Crystal	Case	Functional	Mean internuclear distance r of the bonds taking part in the stretch [angstrom]
α-cristobalite SiO₂(101) surface with 4.9 single silanol groups per nm²	band of the O-H stretch of OH bonded to Si (one mode per cell) at the reacting site before the step O-SiH2I* + H2O → O-SiH2(OH)* + HI (earlier: SiH2I2 binds at O-H and loses I as HI), 1.6 nm² cell	DFT-PBEsol	0.970